rock-salt AlAs was studied in LDA (VWN), where its density of electronic states g(E) within roughly 0.4 eV on either side of the Fermi level equals 0.379 states/eV per atom.

The Va_Hf⁰ defect in HfCu₂P₂ [P3̄m1] (supercell size: 30 atoms) was studied in PBEsol, where its density of electronic states g(E) within roughly 0.4 eV on either side of the Fermi level equals 0.316 states/eV per atom.

Within vdW-DF-C09, Cu₂OSe [P4̄m2] (biaxially strained by -1.6% in the ordered crystal's own (001) plane) is found to have a density of electronic states g(E) within roughly 0.4 eV on either side of the Fermi level of 0.409 states/eV per atom.

Within PBEsol, a neutral Rh-on-Pt antisite in RhPt [R-3m] (32-atom cell) is found to have a density of electronic states g(E) within roughly 0.4 eV on either side of the Fermi level of 1.538 states/eV per atom.

The P_As defect in MoAs [I4₁md] (doped with 10% phosphorus and biaxially strained by +0.5% in the (001) plane) was studied in PBE, where its density of electronic states g(E) within roughly 0.4 eV on either side of the Fermi level equals 0.636 states/eV per atom.

HfNbCN [R3m] was studied in LDA, where its density of electronic states g(E) within roughly 0.4 eV on either side of the Fermi level equals 0.314 states/eV per atom.

Within r²SCAN, Pd₂Pt [P3̄m1] (remark: doubtful) is found to have a density of electronic states g(E) within roughly 0.4 eV on either side of the Fermi level of 1.489 states/eV per atom.

Within LDA, Cu3Sn [Pmmn] is found to have a density of electronic states g(E) within roughly 0.4 eV on either side of the Fermi level of 0.273 states/eV per atom.